DFT results

[PET-OMAD-S (machine-learned potential)] Mg5PbSSe5 in #146: elastic stiffness constant C44 = 13.02 GPa, ν_VRH = 0.381, speed of sound (longitudinal, polycrystalline) = 3.739 km/s, v_t (polycrystal) = 1.639 km/s, Debye temperature derived from elastic moduli = 183.4 K